Simulation summary

According to r2SCAN meta-GGA, SrTiO3 in the cubic Pm-3m structure with 3.7% of the Ti atoms replaced by Mo (6.2×10²⁰ cm⁻³) (periodic array of neutral dopants, at the undoped r2SCAN lattice, site symmetry 4/mmm) (remark: not checked against measurements; another form is close in energy, and other methods may prefer it) has a mean nearest-neighbor distance of Mo of 1.971 Å, a shortest nearest-neighbor distance of Mo of 1.957 Å, a longest nearest-neighbor distance of Mo of 1.998 Å, a displacement of Mo from the lattice site of 0.00 Å, a magnetic moment per dopant of 2 μB and a mean nearest-neighbor distance of the replaced atom in the undoped host of 1.953 Å.